Calculated properties

Formula & Symmetry & Case & Theory & Remark & Result \\
\hline
adsorbed TiBr$_{4}$ on bare W(110) & - & molecular adsorption, coverage 0.88 nm⁻² & r2SCAN+rVV10 & this method missed its lab check; partly dissociated, with a bond stretched by over 18%; at best metastable, as a reacted form is lower in r2SCAN+rVV10 & adsorbate binding energy E$_{b}$ (more negative = stronger binding) -4.37 eV \\
ZrMoP & P-62m & r2SCAN structure & r2SCAN + SOC & - & ballistic-limit conductance per cross-sectional area, current crossing the (0001) plane 0.348 ×10¹⁵ S/m²; ballistic-limit conductance per cross-sectional area, current crossing the (10$\bar{1}$0) plane 0.205 ×10¹⁵ S/m²; ballistic-limit conductance per cross-sectional area, current crossing the (11$\bar{2}$0) plane 0.207 ×10¹⁵ S/m²; ballistic-limit conductance per cross-sectional area, current crossing the (10$\bar{1}$1) plane 0.324 ×10¹⁵ S/m² \\
tetragonal (P42/nmc) phase of HfO$_{2}$ doped with Mn on 6.25% of cation sites, with 3.12% of the O sites vacant for charge compensation & - & unstressed, disorder represented by a single Hf$_{30}$Mn$_{2}$O$_{62}$ quasirandom cell & PBEsol & not checked against measurements; the tetragonal cell is distorted, and is tetragonal only on average & smallest pseudocubic lattice constant 5.066 Å; intermediate pseudocubic lattice constant 5.080 Å; long-axis lattice parameter of the pseudocubic cell 5.119 Å \\
dissociation of gas-phase SiO(OH)$_{2}$⁺ into Si(OH)$_{2}$⁺ and O & - & - & ωB97M-V//ωB97X-D3(BJ) & not checked against measurements & E$_{diss}$ at 0 K 4.39 eV \\
gaseous Cl2O & - & name: dichlorine monoxide & CCSD(T)//ωB97X-D3(BJ) & not checked against measurements & VIE 10.91 eV; EA_vert 0.95 eV; AEA (highly stretched anion) 2.40 eV; VDE of the anion (substantial bond elongation) 3.68 eV \\
amorphous InGaZnO4 of low density (4.75 g/cm³) & - & O atom (bonded to 1 In and 2 Ga at 1.87 to 2.14 Å), defect-free, quenched sample 3 & r2SCAN with semicore states & such values missed their lab check; a learned potential made the glass & ¹⁷O C_Q 6.15 MHz \\
gaseous C3F6 & - & name: hexafluoropropene & binary-encounter-Bethe (BEB) theory on Hartree-Fock orbitals with an ωB97M-V threshold & not checked against measurements & σ$_{ion}$ (total, electron impact, 12 eV) 0.0866 Å²; σ$_{ion}$ (total, electron impact, 15 eV) 0.327 Å²; σ$_{ion}$ (total, electron impact, 20 eV) 0.832 Å²; σ$_{ion}$ (total, electron impact, 30 eV) 3.38 Å²; σ$_{ion}$ (total, electron impact, 50 eV) 6.88 Å²; σ$_{ion}$ (total, electron impact, 70 eV) 8.54 Å² \\
the gas-phase dissociative electron attachment e⁻ + tBuCOOH → (CH3)3CCO + OH⁻ & - & parent molecule: pivalic acid & r2SCAN-D4//ωB97X-D3(BJ) & not checked against measurements & thermochemical threshold at 0 K 2.87 eV \\